Ga5AlP4As2 (space group P3m1) by PET-MAD-S 1.6 (machine-learned potential) -> formation enthalpy -0.51 eV per atom
SrPd2Ge2 (space group I4/mmm), V_{Pd}^×, 25-atom cell, μi = μi(pure element) by GGA-PBEsol -> E_f 1.54 eV
WMoS2Se2 (space group Pm), sheet, 2 layers by LDA (remark: doubtful) -> VBM depth below vacuum 6.01 eV
NbAs (110) (space group I4_1md), film 6.1 angstroms in thickness by GGA-PBEsol -> vacuum work function 3.90 eV
FeSi-type RuSi (001) (space group P2_13), film 7.0 angstroms in thickness by HSE -> vacuum work function 4.77 eV
InGaAlAs3 (space group Imm2) by PBEsol+SOC -> theoretical electronic band gap 0.35 eV
VNbO4 (space group Imm2) by PET-OMat-S (machine-learned potential) -> bulk modulus B0 103 GPa
GaAl2P2As (010) (space group Imm2), film 5.9 angstroms in thickness by GGA-PBE -> VBM depth below vacuum 5.27 eV